Calculated properties

an O vacancy near the interface of Al2O3 on GaN(0001), 3.6 Å into the amorphous Al2O3 from interface 1, the Ga face, (0001), of GaN against Al2O3, at a site bonded to 3 Al
functional: DFT-HSE06
remark: one site in one model; a metastable level; a lower structure may be missing; this method missed its lab check
+2/+1 CTL relative to the GaN VBM: 2.71 eV
EC − Et (+2/+1, GaN): 0.50 eV
trap energy ET − EV for the +2/+1 transition, with respect to the a-Al2O3 valence band: 3.52 eV
separation between the amorphous Al2O3 conduction-band edge and the +2/+1 trap level, EC − Et: 1.92 eV

H_i near the Si3N4/GaN interface, both polar faces of GaN, 5.4 Å into the GaN from interface 2, the N face, (000-1), of GaN against Si3N4, bonded to 1 Ga + 1 N at charge +1, bonded to 3 Ga at charge -1
functional: TASK
remark: one site in one model; the same calculation in HSE06 missed its lab check
+1/-1 CTL relative to the GaN VBM: 2.27 eV

a Ga dangling bond (backed by three N) with added OH near the interface of SiO2 on the polar faces of GaN, 0.7 Å into the GaN from interface 1, the Ga face, (0001), of GaN against SiO2
functional: HISS
remark: one site in one model; a metastable level in HSE06; a lower structure may be missing; the passivant also bonds to other atoms; the defect moves or rebonds away from this site; the same calculation in HSE06 missed its lab check
+1/0 CTL relative to the GaN VBM: 2.14 eV

missing nitrogen atom near the interface of Al0.25Ga0.75N coherently grown on GaN(0001), 0.9 Å into the GaN from interface 2, the N face, (000-1), of GaN against Al0.25Ga0.75N, at a site bonded to 1 Al + 3 Ga
functional: DFT-HSE06
remark: one site in one model; a metastable level; this method missed its lab check
+3/+2 CTL relative to the GaN VBM: 0.63 eV
EC − Et (+3/+2, GaN): 2.58 eV
+3/+2 CTL relative to the Al0.25Ga0.75N VBM: 0.83 eV
EC − Et (+3/+2, Al0.25Ga0.75N): 2.88 eV
+2/+1 CTL relative to the GaN VBM: 0.44 eV
EC − Et (+2/+1, GaN): 2.78 eV

an O vacancy near the interface of HfO2 on GaN(0001), 2.5 Å into the amorphous HfO2 from interface 1, the Ga face, (0001), of GaN against HfO2, at a site bonded to 3 Hf
functional: HISS
remark: one site in one model; one charge is only metastable; a lower structure may be missing; the same calculation in HSE06 missed its lab check
+2/+1 CTL relative to the GaN VBM: 4.12 eV

a Ga dangling bond (backed by three N) with added Cl near the interface of Al2SiO5 on GaN(0001), 0.8 Å into the GaN from interface 1, the Ga face, (0001), of GaN against Al2SiO5
functional: DFT-HSE06
remark: one site in one model; a metastable level; a lower structure may be missing; the passivant also bonds to other atoms; includes a wider rearrangement of the stack; this method missed its lab check
+2/+1 CTL relative to the GaN VBM: 1.08 eV
+1/0 CTL relative to the GaN VBM: 0.12 eV